Simulation summary

At the harmonic transition-state theory on r2SCAN+rVV10//rev-vdW-DF2 level, the reaction CH3NH* → CH3* + NH* on Al-terminated Ni2Al3(10-11) (remark: the same calculation in rev-vdW-DF2 missed its lab check on barriers) shows a log10 of the forward rate coefficient in s⁻¹ at 200 °C of -9.8, a log10 of the forward rate coefficient in s⁻¹ at 300 °C of -5.6, a log10 of the forward rate coefficient in s⁻¹ at 400 °C of -2.7 and a common logarithm of the rate constant of the back reaction in s⁻¹ per site, at 300 °C and unit coverages of -15.0.
At the HISS level, an O vacancy near the interface of SiO$_2$ on Si$_{0.25}$Ge$_{0.75}$(001) at its own lattice constant (0.1 Å into the Si0.25Ge0.75 from interface 1, total charge 0, reaction: Si-Si + H2 → Si-H + H-Si) (remark: one path at one site in one model; may include a change elsewhere in the stack; not checked against measurements) shows a ΔE$_{TS}$ vs. neutral site + H$_2$(g) of 2.47 eV and an E$_{FS}$ relative to neutral site + H$_2$(g) of 0.12 eV.
According to r2SCAN ΔSCF on r2SCAN+rVV10 geometries, a surface Cu atom (bonded to O, and to C of the adsorbate; 0.5 Å below the adsorbate-free surface's top heavy atom) beside intact adsorbed Mo(CO)6 on bare Cu$_2$O(111) surface (coverage 0.81 × 10¹⁴ cm⁻²) (remark: its lab check passed, but had no case like this; another termination may be more stable; the surface is metastable, as it has a lower form; partly dissociated, with a bond stretched by over 18%; includes a rearrangement of the slab; a bond of the surface opens; less sure for a transition metal in a compound) has a Cu 2p3/2 core-level shift excluding final-state screening, relative to the same line of the substrate of 0.83 eV.
According to LAK ΔSCF on r2SCAN geometries, a Ga atom (neighbours O at 1.83, 1.89 and 1.91 Å; H at 1.55 Å; nearest metal Zn at 3.12 Å; 1.55 Å from the defect) at an O vacancy with one H 2.5 Å away (charge +1; as H on metal; the missing O was bonded to 3 Ga; the metals nearest to the vacant site are Ga at 1.8 Å, Ga at 2.2 Å, Ga at 2.3 Å, Zn at 2.8 Å and Ga at 3.1 Å) in amorphous In-Ga-Zn oxide (In:Ga:Zn = 1:4:1) (remark: not checked against measurements; a learned potential made the glass; without the cell's charged background, about 0.2 eV higher per unit of positive charge) has a Ga 2p BE shift vs. mean Ga BE of the defect-free film of -0.28 eV.
At the binary-encounter-Bethe (BEB) theory on G0W0 levels//ωB97X-D3(BJ) level, gaseous BCl3(NH3) (name: amminetrichloroboron) (remark: not checked against measurements) shows a peak position of the electron-impact ionization cross section of 69 eV.
At the PBEsol level, the band of the C-C stretch of CH bonded to two C and Hf (mixed with the bend of CH bonded to two C and Hf; C-C stretch of CH3 bonded to C; the highest in wavenumber of 3 such; one mode per cell) at the reacting site after the step N-H* + Hf(MeCp)2Me(OMe) → N-Hf(MeCp)2(OMe)* + CH4 on NH$_2$/NH-terminated β-Si$_3$N$_4$(0001) (6.0 NH$_2$ nm⁻², 6.0 NH nm⁻²) (lateral cell size 1.5 nm²) (remark: not checked against measurements; the product may have lower forms; rough, from few k-points) shows an infrared band strength per cell, summed over the two in-plane axes of 3.5 km/mol.
According to rev-vdW-DF2, chd adsorbed on Ir(111) precovered with 1.9 (EtCp) per nm² (1.61 nm² cell, chd: 1,3-cyclohexadiene) (remark: this method missed its lab check on clean surfaces; the clean surface's cell may differ in width) has an E$_{ads}$ − E$_{ads}$(clean surface), positive if weaker of 0.40 eV.
At the HSE06 level, Si-site Zn near the a-SiO$_2$/a-InGaZnO$_4$ interface (d = 2.1 Å from interface 2 into a-SiO$_2$, local coordination 4 × O) (remark: one site in one model; a metastable level; includes a wider rearrangement of the stack; not converged with the cell's size; this method missed its lab check) shows a trap energy E$_T$ − E$_V$ for the -1/-2 transition, with respect to the a-InGaZnO$_4$ valence band of 1.83 eV, a trap level (-1/-2) below E$_C$ of a-InGaZnO$_4$ of 0.79 eV, a trap energy E$_T$ − E$_V$ for the -1/-2 transition, with respect to the a-SiO$_2$ valence band of 2.85 eV and a trap level (-1/-2) below E$_C$ of a-SiO$_2$ of 4.62 eV.